At the r²SCAN on HSE06 geometries level, a Tc atom occupying an Al lattice site in sapphire (aluminum oxide) (charge 0, spin 1, about C1 symmetry, nucleus: O with 3 Al at 1.84 to 2.01 Å and 1 Tc at 2.05 Å, 2.05 Å from the atom with the most spin) shows an e²qQ/h for ¹⁷O of 2.45 MHz and an integrated spin magnetization in the atom's Voronoi volume of 0.035 electrons.

According to r²SCAN on HSE06 geometries, Mg on Hf's site next to Mg on Hf's site in HfO2 in Pca21 (charge -1, spin 1/2, about C1 symmetry, nucleus: O with 3 Hf at 2.12 to 2.21 Å and 1 Mg at 2.16 Å, 2.99 Å from the atom with the most spin) (remark: this charge is never the stable one; the electron may be partly the host's own) has an e²qQ/h for ¹⁷O of 1.26 MHz and an integrated spin magnetization in the atom's Voronoi volume of 0.031 electrons.

At the r²SCAN on HSE06 geometries level, an Al atom occupying a Hf lattice site neighboring the H interstitial in ordered Hf0.5Zr0.5O2 in Pc, no. 7 (polar orthorhombic phase, Hf and Zr in alternate (001) planes, charge +1, spin 1/2, about C1 symmetry, nucleus: O with 2 Hf at 2.06 to 2.13 Å and 1 Zr at 2.19 Å, 2.59 Å from the atom with the most spin) (remark: a lower, rearranged state exists) shows an e²qQ/h for ¹⁷O of 0.86 MHz and an integrated spin magnetization in the atom's Voronoi volume of 0.112 electrons.